First-principles data

TS for cleavage of the Ti-O bond of the TiO₂ cluster model Ti(OH)₃-OTi(OH)₃ by acid hydrolysis with aqueous H₃O⁺, 6 further explicit waters, etchant at 1 mol/L, hydrolysis; at this point: Ti-O breaks by ωB97M-V/SMD//B3LYP-D4 -> Wiberg bond order between the central Ti and the leaving O 0.05, IAO atomic charge at the Ti centre 1.41 e, partial charge on the leaving oxygen from intrinsic atomic orbital analysis -0.66 e